Calculated properties

Cd3Hg6S2Te8Zn in Cm, monoclinic by PET-OMat-S (machine-learned potential) -> bulk modulus B 37 GPa
Bi2LaY in R-3m, rhombohedral by PBEsol -> bulk modulus B 56 GPa
F2H4HfK2 in Amm2, orthorhombic by PBEsol -> bulk modulus B 47 GPa
BaI6In2Sr in R3, rhombohedral by PBEsol -> bulk modulus B 14 GPa